Computed values

* CoSi(100) slab with one Ir atom substituted at the Co site 0.1 Å below its Co/Si-terminated surface: rev-vdW-DF2 (remark: this method missed its lab check on pure metals; the clean slab may be magnetic) substitution energy (Ir taken from solid Ir, Co returned to ferromagnetic solid Co) -0.28 eV
* cubic cadmium telluride, defect pair of a Te vacancy and a H interstitial (V_Te–H_i), charge +1, C2v symmetry, local vibrational mode: the highest of 3, an asymmetric Cd-H-Cd stretch: r2SCAN meta-GGA (remark: rough, as the stretch pulls hard on its neighbours) isotope shift of the harmonic wavenumber (D in place of the defect's H) -321.9 cm-1, harmonic H/D wavenumber ratio (D in place of the defect's H) 1.412
* α-cristobalite SiO2(101) with 4.9 single silanols per nm², band of the Si-O stretch of O bonded to Al and Si (mixed with the Al-O stretch of O bonded to Al and Si; one mode per cell) at the reacting site after the step O-SiMe3* + AlCl3 → O-AlCl2* + SiMe3Cl (earlier: SiMe3(NMe2) binds at O-H and loses NMe2 as HNMe2), 1.6 nm² cell: DFT (PBEsol) (remark: not checked against measurements; the product may have lower forms) infrared intensity (per cell, field normal to the surface) 210 km/mol
* amorphous oxide of Ga and Zn in the atomic ratio 1:5, O atom (bonded to 4 Zn; 3.09 Å from the defect) at an O vacancy holding one H (charge +1; as H on metal; the missing O was bonded to 1 Ga and 2 Zn; nearest metals Ga at 1.8 Å, Zn at 1.9 Å, Zn at 2.4 Å, Zn at 3.3 Å and Zn at 3.6 Å): r2SCAN meta-GGA (remark: such values missed their lab check; a learned potential made the glass) quadrupole coupling C_Q of ¹⁷O -1.34 MHz, field-gradient asymmetry η 0.52
* Ni-terminated δ-Ni2Si(100) with Rh substituted for one Si atom 3.5 Å below the surface, unit cell with b < a < c: r2SCAN+rVV10 on rescaled rev-vdW-DF2 geometries (remark: the same calculation in rev-vdW-DF2 missed its lab check on pure metals; the clean slab may be magnetic) substitution energy (Rh taken from solid Rh, Si returned to solid Si) 2.75 eV
* the reaction acac* + CH3OH* → Hacac* + CH3O* on Ir(100), Hacac: acetylacetone (enol), acac: acetylacetonate: r2SCAN+rVV10//rev-vdW-DF2 (remark: the same calculation in rev-vdW-DF2 missed its lab check; close to its periodic image, so may depend on the cell's size) activation barrier from the separately adsorbed reactants 0.54 eV
* amorphous In-Zn oxide (In:Zn = 1:2), O atom (neighbours Zn at 1.98 Å (which has 4 O), Zn at 1.99 Å (4 O), Zn at 2.02 Å (4 O), In at 2.15 Å (5 O)), defect-free, quenched sample 4, 1 eV broadening, energy scale calibrated to ZnO's measured peak: r2SCAN with a full core hole (remark: such values missed their lab check; a learned potential made the glass) onset of the O K-edge absorption (where the cross-section reaches 0.25 Mb) 531.90 eV, centroid of the O K-edge absorption (over 528 to 548 eV) 538.13 eV, peak energy of the O K-edge absorption (the only peak) 535.6 eV
* cubic rocksalt (B1) Al0.75Sc0.25N with zinc and titanium substituting 8.33% and 8.33% of the cations, respectively, no applied stress, one SQS realization with cell contents Al28Sc12Ti4Zn4N48: HSE06 on r2SCAN+rVV10 geometries (remark: not checked against measurements) highest filled level relative to the wurtzite phase's (aligned at the anions) 1.09 eV, lowest empty level relative to the wurtzite phase's (aligned at the anions) -0.51 eV
* a-In–Ga–Zn–O with cation ratio In:Ga:Zn = 10:1:1, O atom (neighbours Zn at 1.88 Å (which has 3 O), In at 2.18 Å (5 O), In at 2.29 Å (6 O), In at 2.36 Å (6 O); 2.85 Å from the defect) at an O vacancy (charge +2; the missing O was bonded to 2 In and 1 Zn; nearest metals In at 2.4 Å, Zn at 2.5 Å, In at 2.6 Å, In at 3.3 Å and In at 3.6 Å): r2SCAN ΔSCF (remark: not checked against measurements; a learned potential made the glass; the structure isn't a minimum in HSE06; includes a lasting rearrangement of the glass; without the cell's charged background, about 0.2 eV higher per unit of positive charge) core-level O 1s binding-energy shift (relative to its element's mean in the defect-free film) 0.31 eV
* a-Si3N4 (4.3 F nm⁻², 4.3 NH nm⁻²), etch step (*N)2(*NH)SiF + HF(g) + H2O(g) → (*N)(*NH)SiF2 + *NH + H2O(g) (HF breaking the Si-N back bond (to *N), with H2O as the proton's relay), reacting Si: initial d(Si-F) = 1.59 Å, d(Si-N) = 1.69, 1.80, 1.84 Å, 1.80 Å bond broken, 1.16 nm² supercell: HSE06-D3(BJ)//r2SCAN+rVV10 (remark: not checked against measurements; one patch of a glass that a learned potential made; one site of one small amorphous model; the surface is metastable, as it has a lower form) co-adsorption energy of both molecules before reaction (negative if bound) -1.15 eV, reaction energy (from the separated reactants to the separated products, at the best site found) -2.17 eV
* the product complex of the gas-phase ligand exchange In(C2H5)(CH3)2 + Zn(C2H5)2 → In(C2H5)2(CH3) + Zn(C2H5)(CH3), singlet: PBE0-D3(BJ)//ωB97X-D3(BJ) (remark: not checked against measurements) enthalpy at 298 K relative to the separated reactants -31.8 kJ/mol
* W(110)/amorphous Al2O3/W(110) with an excess of 6.2 O atoms nm⁻², added O atom (bonded to 3 W at 2.06 to 2.17 Å and 1 Al at 2.17 Å; 1.4 Å outside the electrode's outer plane) at interstitial O (1.4 Å outside the electrode's outer plane) in a stack: LAK ΔSCF on r2SCAN geometries (remark: atoms' shifts narrowly missed their lab check; one small model of the interface; the stack has a lower, rebuilt form; the shift's zero is unsure by a few tenths of an eV) core-level O 1s binding-energy shift (relative to the mean line 3 to 5.5 Å from the metal in the amorphous Al2O3 without the defect) -1.49 eV